Simulation summary

| formula | system | method | remark | core-level Hf 4f7/2 binding energy (from the vacuum level of the adsorbate-free surface, calibrated to one measured line) [eV] |
|---|---|---|---|---|
| aminated monoclinic HfO2(001) (bridging NH2: 3.8 nm⁻², bridging OH: 3.8 nm⁻²) | surface Hf atom (bonded to 6 O, and to F of the adsorbate; 1.6 Å below the adsorbate-free surface's top heavy atom) beside reacted F2 (split into F (on N) and F (on Hf)), surface coverage 0.95 nm⁻² | r2SCAN ΔSCF on r2SCAN+rVV10 geometries | its lab check passed, but had no case like this; the surface is metastable, as it has a lower form; its calibration, in a metal, may not carry over; other products may be lower; less sure for a transition metal in a compound | 21.02 |